Computed values

With HSE06+D3(BJ), we obtain for a sheet of TaMo2S6 (Cm) (1 layer) (remark: doubtful: it includes the strain energy of another functional's geometry) an E_f of -1.0 eV per atom.